O6Ti2Zr in Cm, #8; MACE-MPA-0 (machine-learned potential); atomic volume: 11.9 Å³/atom
γ-CuTi in P4/nmm, #129, +2.4% biaxial strain parallel to (100), zero out-of-plane strain; EAM (force field); minimum optical phonon frequency ω_min at the Γ point (imaginary modes negative): 152.4 cm-1
AgLa2Mg in Fm-3m, #225; PBEsol+SOC; density of states within about 0.2 eV of the Fermi energy: 1.286 states/eV per atom; average band velocity magnitude at EF: 2.915 10⁵ m/s
NaCaLuH6 in P-6, -1.5% biaxial strain in the (0001) plane, other dimensions held; DFT-PBEsol; low-frequency dielectric constant: 10.7